HSE06 on r2SCAN geometries run on InGaZnO₄ quenched into the amorphous state at 3 K ps⁻¹, Ga atom (bonded to 5 O; 3.95 Å from the defect) at an O vacancy (charge +2; the missing O was bonded to 1 In, 1 Ga and 1 Zn; nearest metals Zn at 2.3 Å, Zn at 2.8 Å, Ga at 3.0 Å, Ga at 3.0 Å and In at 3.2 Å) (remark: such values missed their lab check; a learned potential made the glass) finished: quadrupole coupling C_Q of ⁷¹Ga = -12.4 MHz